Calculated properties

Within DD-r²SCAN, Be on Ga's site next to a vacancy of N in wurtzite GaN (P63mc) (net spin 1 μB at charge +1 and 0 μB at charge 0) (remark: one charge is never the lowest (negative U); such values missed their lab check) is found to have a vertical emission energy if radiative (electron capture at charge +1) of 1.51 eV, a vertical photoionization energy (electron release from charge 0) of 3.43 eV, a vertical emission energy if radiative (hole capture at charge 0) of 0.26 eV and a vertical photoionization energy (hole release from charge +1) of 2.18 eV.
FE Hf0.5Zr0.5O2(111) (Pca2_1) between (111)-oriented platinum plates with no voltage across them (6 cation planes thick, ordered alloy, fcc Pt strained to fit the film, abrupt single-domain model, polarization counted from cubic fluorite, with 1/2 O removed for each outermost cation at its top interface, polarized toward the top interface, at the interface that the polarization points away from) was studied in r²SCAN+rVV10 (remark: not checked against measurements; an electrode reconstructed), where its areal density of contacts from the film's O to the electrode's Pt equals 6.6 per nm², its shortest length of contacts from the film's O to the electrode's Pt equals 2.02 Å, its mean length of contacts from the film's O to the electrode's Pt equals 2.12 Å, its areal density of contacts from the film's Hf to the electrode's Pt equals 13.3 per nm², its shortest length of contacts from the film's Hf to the electrode's Pt equals 3.05 Å and its mean length of contacts from the film's Hf to the electrode's Pt equals 3.45 Å.